DFT results

With r²SCAN, we obtain for V_Ge^{0} in LaKGeS4 (#4) (28-atom cell) a mean outward NN displacement Δr around the defect of -0.372 Å and a maximum atomic displacement in the host lattice of 1.397 Å.
With HSE, we obtain for the (100) face of CaBa8 (#139) (12.8 Å film) a theoretical bandgap of 0.00 eV.
With LDA, we obtain for Mn3Ge (Pm-3n) (remark: doubtful) a mean atomic volume of 10.9 Å³ per atom.
With PET-OMat-S (machine-learned potential), we obtain for NiCo2TaSi5 (#156) (remark: without LO-TO splitting) a top zone-centre optical mode of 376 cm⁻¹.
With rMS-RPBEl, we obtain for Bi2Pd9Hf (#123) a N(E) within ~0.4 eV of EF of 0.480 states/eV per atom.
Calculations on LaSc5Rh4 (P4/mmm) with GGA-PBEsol yield a mean atomic volume of 18.5 Å³ per atom.
With HSE, we obtain for a neutral Cu interstitial in CsAgCl2 (P4/nmm) (32-atom cell) a theoretical width of the largest electronic gap close to EF of 2.885 eV and a maximum local spin moment of 0.021 μ_B. Experimentally, CsAgCl2 (Cmcm) has an optical gap of 4.38 eV (powder, indirect, microcrystals grown with NaCl additive (Na/Ag = 0.5), Tauc plot).
With PET-OMat-S (machine-learned potential), we obtain for the (100) face of β-PbO2 (#136) (10.0 Å film) a surface energy per unit area of 0.69 J m-2.
Calculations on Al_Sn in BiSnCu (#216) (1 in 8) with MACE-MPA-0+D3(BJ) (machine-learned potential) yield an energy of substitution of 0.31 eV.
With GGA-PBEsol, we obtain for the (10-10) face of Bi2AuSb (#166) (6.2 Å film) a N(E) within ~0.2 eV of EF of 0.363 states/eV per atom.
Calculations on the (010) face of ordered Cd0.5Hg0.5Se (#8) (8.7 Å film) with HSE yield a theoretical Eg^dir of 1.648 eV.
With GGA-PBEsol, we obtain for the (100) face of TaZrN3 (#62) (11.4 Å film) an E_vac − E_VBM of 5.56 eV.